Computed values

| crystal | space group | functional | remark | magnetization M [μB per atom] |
|---|---|---|---|---|
| Sc9Mg3O2 | P-3m1 | r2SCAN meta-GGA | the magnetic order is undecided | 0.04 |
| RbTaI2Br4 | Ama2 | r2SCAN+rVV10 | - | 0.00 |
| Li3YSb2 | P-3m1, No. 164 | r2SCAN+rVV10 | - | 0.00 |
| Ni9Be3Si4 | P4/mmm, No. 123 | r2SCAN meta-GGA | - | 0.00 |